Crystal & Symmetry & Case & Theory & Remark & Result \\
\hline
gas-phase dissociative ionization e⁻ + RuCp(CO) → RuCp⁺ + CO + 2 e⁻ & - & - & PBE0-D3(BJ)//ωB97X-D3(BJ) & not checked against measurements & thermochemical threshold Eth(0 K) 8.24 eV \\
wurtzite GaN & P63mc & Ge on Ga's site next to a vacancy of Ga, charge +1, spin 3/2, about C1 symmetry & DD-PBE0 on HSE06 geometries & the ground state is unsure & combined contribution of all gallium atoms to the net spin magnetisation -0.03 electrons; combined contribution of all germanium atoms to the net spin magnetisation 0.00 electrons; combined contribution of all nitrogen atoms to the net spin magnetisation 3.03 electrons \\
bare (111) slab of bixbyite-phase Y2O3 & - & O atom (in C2H3O2; bonded to C, and to 2 Y of the surface) of reacted acetic acid (split into C2H3O2 (on Y) and H (on O)), θ = 0.52 nm⁻² & HSE06 ΔSCF on r2SCAN+rVV10 geometries & not checked against measurements; other products may be lower & chemical shift ΔEb of the oxygen 1s binding energy relative to oxygen bonded to carbon in AcOH vapour -1.44 eV \\
clean (100) facet of the cubic polymorph of TaN (distorted structure) & - & C atom (in C4F2; bonded to F and C, and to N of the surface) of reacted hexafluorobutadiene (split into C4F2 (on N and Ta) and 4 × F (on Ta)), θ = 0.65 nm⁻² & PBEsol ΔSCF on r2SCAN+rVV10 geometries & not checked against measurements; the thin slab distorts; the surface is metastable, as it has a lower form; the slab is probably too thin, so it may be 0.4 eV off; other products may be lower & chemical shift of the carbon 1s binding energy relative to C with 2 F and one C as neighbours in C4F6 vapour after adding the work function of the surface without adsorbate -5.75 eV \\